Simulation summary

Compound; System; Method; Remark; Lower limit of log10 of the uptake rate on TiN(100) over that on SiO2 (150 °C); Lower limit of log10 of the uptake rate on TiN(100) over that on SiO2 (250 °C); Lower limit of log10 of the uptake rate on TiN(100) over that on SiO2 (350 °C); Upper limit of log10 of the uptake rate on TiN(100) over that on SiO2 (150 °C); Upper limit of log10 of the uptake rate on TiN(100) over that on SiO2 (250 °C); Upper limit of log10 of the uptake rate on TiN(100) over that on SiO2 (350 °C)
bare TiN(100) surface versus an amorphous SiO₂ surface with 4.1 OH per nm²; "initial uptake of (1-ethyl-1,4-cyclohexadiene)(ethylbenzene)ruthenium after the inhibitor 3-hexyne (100 Pa; a layer with a one-molecule gap in each cell wherever it stays), precursor at 10 Pa"; transition-state theory on rev-vdW-DF2//r²SCAN+rVV10 (no better than guessing on published processes); "this method missed its lab check on sticking probabilities; first steps on ideal surfaces, not a film's selectivity; one patch of a glass that a learned potential made; the limits are for a further step that takes 1 s or no time; the reference surface relaxed to a lower form; the slab has a lower form; this approach missed its lab check on selectivity; uptake on SiO2 is rough; uptake on TiN(100) is rough"; -10.2; -8.2; -15.7; -4.1; -0.4; -8.5